Simulation summary

crystal  case  functional  remark  quadrupole coupling C_Q of ⁷¹Ga [MHz]
low-density amorphous structure of InGaZnO4 at 5.24 grams per cubic centimetre  Ga atom (bonded to 4 O; 2.76 Å from the defect) at an O vacancy (charge +2; the missing O was bonded to 1 In, 1 Ga and 2 Zn; nearest metals In at 2.3 Å, Zn at 2.4 Å, Zn at 2.5 Å, Ga at 2.8 Å and Zn at 3.4 Å)  HSE06 on r2SCAN geometries  such values missed their lab check; a learned potential made the glass  -27.9